First-principles data

Compound, Symmetry, Theory, Result
Cl9Hf2Rb, P2/c, r2SCAN+rVV10, Rb 4p electron count per atom (filled states) 6.0; Rb 4p-band center vs. VBM (occupied states) -8.55 eV; Hf 5d electron count per atom (filled states) 2.4; Cl 3p electron count per atom (filled states) 5.4; Cl 3p-band center vs. VBM (occupied states) -1.44 eV
Ca2RhGe2, P4/mbm, r2SCAN, formation enthalpy -0.71 eV/atom